Pt12ScY3 in P4/mmm, No. 123 by vdW-DF2 → density of electronic states g(E) within roughly 0.4 eV on either side of the Fermi level 0.649 states/eV per atom
C2N2S4Sc3Y5 in Cm, No. 8 by HISS → density of electronic states g(E) within roughly 0.4 eV on either side of the Fermi level 0.207 states/eV per atom, E_mix (ref. Y4CNS2 and Sc4CNS2, both P2/m) 34.49 meV atom⁻¹
B2Ta in P-3m1, No. 164, Ga incorporated on the Ta sublattice, 1 of 18 replaced by HSE06 → density of electronic states g(E) within roughly 0.4 eV on either side of the Fermi level 0.276 states/eV per atom
As4Cd in P2_1/c, No. 14, Se incorporated on the As sublattice (4-fold site), 1 of 24 replaced by PBEsol → density of electronic states g(E) within roughly 0.4 eV on either side of the Fermi level 0.186 states/eV per atom
LaN2Rh2Sr in P-4m2, No. 115, neutral Sr vacancy, 24-atom supercell by vdW-DF-cx (remark: doubtful) → density of electronic states g(E) within roughly 0.4 eV on either side of the Fermi level 0.422 states/eV per atom
Ge3Sc5 in Fmmm, No. 69, neutral Ge vacancy (9-fold site), 32-atom supercell by PBEsol → density of electronic states g(E) within roughly 0.4 eV on either side of the Fermi level 1.142 states/eV per atom
C14 V2Zr, Ti incorporated on the vanadium sublattice (site 2 of 2), 1 of 24 replaced by r2SCAN+D3(BJ) → density of electronic states g(E) within roughly 0.4 eV on either side of the Fermi level 1.566 states/eV per atom
Nb2Si2Ta in P4/mbm, No. 127, neutral Nb vacancy, 30-atom supercell by TM → density of electronic states g(E) within roughly 0.4 eV on either side of the Fermi level 0.445 states/eV per atom
AuCu5Sn4 in P1, No. 1, neutral Sn vacancy (site 2 of 4), 30-atom supercell by HSE06 → density of electronic states g(E) within roughly 0.4 eV on either side of the Fermi level 0.286 states/eV per atom
Pd5Zn4Zr in P4/mmm, No. 123 by r2SCAN-L → density of electronic states g(E) within roughly 0.4 eV on either side of the Fermi level 0.431 states/eV per atom
Pt7Sc in Fm-3m, No. 225 by HSE06 → density of electronic states g(E) within roughly 0.4 eV on either side of the Fermi level 0.732 states/eV per atom
Se5SnTe5Zr4 in P3m1, No. 156, neutral Se vacancy (site 2 of 5), 45-atom supercell by HISS → density of electronic states g(E) within roughly 0.4 eV on either side of the Fermi level 0.225 states/eV per atom
Al4CoCu5 in C2/m, No. 12 by BEEF-vdW → density of electronic states g(E) within roughly 0.4 eV on either side of the Fermi level 0.497 states/eV per atom, degree of spin polarisation around EF -31.88 %, highest spin moment of any atom 1.019 μB
Co4IrTa in F-43m, No. 216 by HSE06 (remark: doubtful: the run may have ended in a false, metastable or unconverged electronic or spin state) → density of electronic states g(E) within roughly 0.4 eV on either side of the Fermi level 0.500 states/eV per atom, degree of spin polarisation around EF -75.34 %
Ca2AgGa3Ge4 in P-4m2, Cu substituting for Ag, 25% Cu by mBEEF → density of electronic states g(E) within roughly 0.4 eV on either side of the Fermi level 0.283 states/eV per atom
In4N2PSb in Amm2, No. 38, As incorporated on the Sb sublattice, 1 of 4 replaced by r2SCAN+SOC → density of electronic states g(E) within roughly 0.4 eV on either side of the Fermi level 0.134 states/eV per atom
MnNi3Sn8 in P422 by r²SCAN → density of electronic states g(E) within roughly 0.4 eV on either side of the Fermi level 0.471 states/eV per atom, degree of spin polarisation around EF -9.02 %, highest spin moment of any atom 3.606 μB, E_mix (ref. NiSn2 and MnSn2, both I4/mcm) 7.001 meV atom⁻¹
InMgZr2 in P4/mmm, No. 123, Pb incorporated on the Mg sublattice, 1 of 8 replaced by SOGGA → density of electronic states g(E) within roughly 0.4 eV on either side of the Fermi level 0.836 states/eV per atom
Ti2WRu in P4/mmm, neutral W vacancy, 32-atom cell by vdW-DF2 → density of electronic states g(E) within roughly 0.4 eV on either side of the Fermi level 0.935 states/eV per atom
Hf3Si2 in P4/mbm, No. 127 by HSE06 → density of electronic states g(E) within roughly 0.4 eV on either side of the Fermi level 0.510 states/eV per atom
STi in P6_3/mmc, No. 194, F incorporated on the S sublattice, 1 of 18 replaced by HSE06 → density of electronic states g(E) within roughly 0.4 eV on either side of the Fermi level 0.408 states/eV per atom
Ca6Pd5 in C2/m, Cu substituting for Pd (site 1 of 3), 1 in 15 by HSE06 → density of electronic states g(E) within roughly 0.4 eV on either side of the Fermi level 0.338 states/eV per atom
CoFeNiO4 in Imma, No. 74 by PBEsol (remark: doubtful) → density of electronic states g(E) within roughly 0.4 eV on either side of the Fermi level 0.385 states/eV per atom, degree of spin polarisation around EF -40.48 %, highest spin moment of any atom 3.256 μB
BiScSe in P4/nmm, No. 129 by HSE06 → density of electronic states g(E) within roughly 0.4 eV on either side of the Fermi level 0.431 states/eV per atom
NbGe2 in P6422 by OFR2 → density of electronic states g(E) within roughly 0.4 eV on either side of the Fermi level 0.351 states/eV per atom
InRu3Sc4 in P4/mmm, No. 123, neutral Ru vacancy (site 2 of 3), 32-atom supercell by PBEsol → density of electronic states g(E) within roughly 0.4 eV on either side of the Fermi level 0.500 states/eV per atom
HfWTi2C4 in R-3m, P substituting for C (next to 3 Hf and 3 Ti), 1 in 16 by PBEsol (remark: doubtful: the cells may differ in a second way, such as a distortion that only some of them made, so their differences needn't come from the stated change) → density of electronic states g(E) within roughly 0.4 eV on either side of the Fermi level 0.248 states/eV per atom
InPd6V in P4/mmm, No. 123, Ti incorporated on the vanadium sublattice, 1 of 4 replaced by PBEsol → density of electronic states g(E) within roughly 0.4 eV on either side of the Fermi level 0.657 states/eV per atom, total magnetization of the cell 0.000 μB, highest spin moment of any atom 0.001 μB
HfInIr in P-62m, No. 189, neutral Ir-on-In antisite defect, 27-atom supercell by PBEsol → density of electronic states g(E) within roughly 0.4 eV on either side of the Fermi level 0.570 states/eV per atom
Fe2O6ScSn in R3, No. 146, Bi incorporated on the Sn sublattice, 1 of 4 replaced by PBEsol → density of electronic states g(E) within roughly 0.4 eV on either side of the Fermi level 0.607 states/eV per atom, degree of spin polarisation around EF 0.44 %, total magnetization of the cell 0.263 μB, highest spin moment of any atom 3.519 μB
CHf2N3Nb2 in P2/m, No. 10, neutral C vacancy, 32-atom supercell by r²SCAN → density of electronic states g(E) within roughly 0.4 eV on either side of the Fermi level 0.371 states/eV per atom
Sr2Ru2O7 in I41/amd by PBEsol → density of electronic states g(E) within roughly 0.4 eV on either side of the Fermi level 0.794 states/eV per atom, degree of spin polarisation around EF -2.11 %, highest spin moment of any atom 0.051 μB